Simulation summary

PBEsol+DMFT gives KMnSbI6 in P312 a largest lasting magnetic moment of any d shell in the paramagnetic regime of 4.872 μB and a largest instantaneous d-shell moment m_inst of 4.885 μB.
DFT-LDA gives a Ge dopant on a Ga site (Ge_Ga) in Ga3Ta2Hf3 in P6_3/mcm, no. 193 (site fraction 1/12) (remark: doubtful: it includes the strain energy of another functional's geometry) a substitution energy of -0.78 eV.
vdW-DF-C09 gives Pb4MgSe5 in C2/m, no. 12 (remark: doubtful: it includes the strain energy of another functional's geometry) an enthalpy of formation of -0.74 eV per atom.
rMS-RPBEl predicts that a neutral Mg vacancy (V_Mg) (next to 10 Mg and 2 Ni) in SnNiMg14 in P-6m2, no. 187 (supercell size: 32 atoms, reference: pure elements) (remark: doubtful: it includes the strain energy of another functional's geometry) has a formation energy of 0.47 eV.
DFT-LDA predicts that L12 Mn3Sb (111) in Pm-3m, no. 221 (6.5 Å thin film) has an electronic density of states near the Fermi level (within about 0.2 eV) of 1.438 states/eV per atom, a degree of spin polarisation around E_F of -33.20 % and a maximum atom-resolved spin moment of 3.203 μB.
r2SCAN+D3(BJ) predicts that the (100) surface of CdHg4S2Se3 in Imm2 (8.5 Å film) has a valence band maximum below the vacuum level of 5.69 eV.
optB88-vdW predicts that a neutral Si vacancy (V_Si) (site 1 of 2) in AgLa2Si3 in Fmmm, no. 69 (24 atoms per supercell) has an electronic density of states near the Fermi level (within about 0.4 eV) of 0.565 states/eV per atom.
r²SCAN gives a W dopant on a vanadium site (W_V) in VNb2TaN4 in P-6m2, no. 187 (site fraction 1/4) a substitution energy of 1.32 eV.
r²SCAN gives CdCa2AsSb in Cmc2_1, no. 36 an enthalpy of formation of -1.04 eV per atom.
WC predicts that HgMgS2 in Pmn2_1, no. 31 has an enthalpy of formation of -0.98 eV per atom.
r2SCAN+rVV10 predicts that TiNi in Pnma, no. 62 has an enthalpy of formation of -0.41 eV per atom. In experiments on TiNi (phase not stated), the formation enthalpy is -15.9 kcal/mol (298 K).
DD-r2SCANH gives La2MgBaO5 in Immm, no. 71 a theoretical maximum gap around the Fermi energy of 4.959 eV and a theoretical E_gap (HOMO-LUMO) of 4.959 eV.
N12 predicts that a neutral N vacancy (V_N) (next to 2 Ge and 2 Si) in SnGe2Si3N8 in Imm2, no. 44 (supercell size: 28 atoms, reference: pure elements) (remark: doubtful: it includes the strain energy of another functional's geometry) has a formation energy of 3.65 eV.
PBEsol+DMFT predicts that hcp Ni in P6_3/mmc, no. 194 has a largest lasting magnetic moment of any d shell in the paramagnetic regime of 0.334 μB, a largest instantaneous d-shell moment m_inst of 1.042 μB and a quasiparticle mass enhancement factor m*/m_b of 2.314.
PET-OMat-S (machine-learned potential) predicts that Al3In2PdY3 in P-62m, no. 189 has an elastic stiffness constant C44 of 66.38 GPa, a Poisson's ratio ν_H in the Hill approximation of 0.226, a longitudinal wave velocity of the polycrystalline aggregate of 4.964 km/s, a transverse wave speed c_T in a polycrystalline solid of 2.954 km/s and a Debye temperature from elastic constants of 346.6 K.
DFT-LDA predicts that the (010) surface of Ca5ZnO6 in C2/m (10.0 Å film) has a valence band maximum below the vacuum level of 3.83 eV.